Calculated properties

Calculations on CdGeP2 chalcopyrite (-0.5% [001] uniaxial strain) with DD-RSH-CAM yield a computed E_gap of 1.65 eV. Experiment gives unstrained CdGeP2 (I-42d) a band gap of 1.8 eV (0 K).
Calculations on K3H2F [P-3m1, no. 164] with vdW-DF-cx yield a computed E_gap of 3.62 eV.
With MN15-L, we obtain for LiNbO2 [P63/mmc] (+2.4% biaxial strain in the (11-20) plane, other dimensions held) a computed E_gap of 1.71 eV.
Calculations on Rb2K3AuO2Te [Pmm2, no. 25] (fixed Rb2K3AgO2Te cell) with RS-DDH yield a computed E_gap of 3.53 eV.
With HISS, we obtain for RbAgZnO2 [I4mm, no. 107] a computed E_gap of 1.68 eV.
Calculations on Zn7Se6Te [Imm2, no. 44] with r2SCAN yield a computed E_gap of 1.41 eV.
Calculations on Ti3Mo2Si2C7 [R3m, no. 160] (-2.25% (0001) biaxial strain) with HSE06 yield a computed E_gap of 0.00 eV.
Calculations on BiSb3P4Se4 [P1, no. 1] (fixed BiSb3P4S4 cell) with HSE06+D3(BJ) yield a computed E_gap of 1.00 eV.
Calculations on Sc2HfIr2 [P-3m1, no. 164] (+0.75% [11-20] uniaxial strain) with LAK yield a computed E_gap of 0.00 eV.
With HSE06+D3(BJ), we obtain for OsHBr6 [C2/m] (at 4 GPa) a computed E_gap of 1.01 eV.
Calculations on Mn3Pb [Cmcm, no. 63] with PBEsol yield a computed E_gap of 0.00 eV.
With WC, we obtain for YScInN3 [P3m1, no. 156] a computed E_gap of 1.07 eV.
With HISS, we obtain for Ca2HfZrAs4 [P2/m, no. 10] (fixed Ca2HfZrP4 cell) a computed E_gap of 0.00 eV.
Calculations on Tl2Li3I5 [C2/m, no. 12] with HSE06 yield a computed E_gap of 3.70 eV.
Calculations on HgBe2SSe2 [P3m1] with r2SCAN+D3(BJ)+SOC yield a computed E_gap of 0.84 eV.
With vdW-DF2, we obtain for hexagonal-diamond Ge [P63/mmc, no. 194] a computed E_gap of 0.00 eV.